Simulation summary

gaseous TeH(CF3), name: hydrido(trifluoromethyl)tellurium / ωB97M-V//ωB97X-D3(BJ) / Te 5p character of the excess-electron orbital in the relaxed anion: 57 % / C 2s character of the excess-electron orbital in the relaxed anion: 16 % / C 2p character of the excess-electron orbital in the relaxed anion: 12 % / F 2p character of the excess-electron orbital in the relaxed anion: 7 % / share of the attached electron's orbital in the relaxed anion not accounted for by the isolated atoms' occupied shells: 7 % / √⟨r²⟩ of the excess-electron orbital at the anion's equilibrium structure: 2.1 angstrom